* trigonal WTiS$_3$Se (P3m1): GFN1-xTB (tight binding) (remark: doubtful: it relaxed to a cell whose proportions differ from the given one's by over 8%) elastic stiffness c33 89.42 GPa, elastic stiffness c44 3.74 GPa, Poisson's ratio (Voigt–Reuss–Hill average) 0.332
* tetragonal intermetallic MnRuAl (P4/nmm): PBEsol elastic stiffness c33 296.2 GPa, elastic stiffness c44 193.2 GPa, Poisson's ratio (Voigt–Reuss–Hill average) 0.266, aggregate compressional wave velocity V$_P$ 7.069 km/s, polycrystalline shear wave velocity 3.989 km/s, Debye temperature from elastic constants 572.9 K